Compound & Space group & Case & Method & Computed smallest direct gap [eV] & experimental value \\
\hline
CuAu-ordered InGaP2 & P-4m2 & +0.75% uniaxial strain along [110] & HSE06@PBE & 1.712 & unstrained Ga0.5In0.5P (alloy, F-43m): band gap 1.9 eV (298 K, direct, random alloy (disordered Ga/In)) \\
TlAlPAs & Pmm2, no. 25 & - & PBEsol+D3 & 0.249 & - \\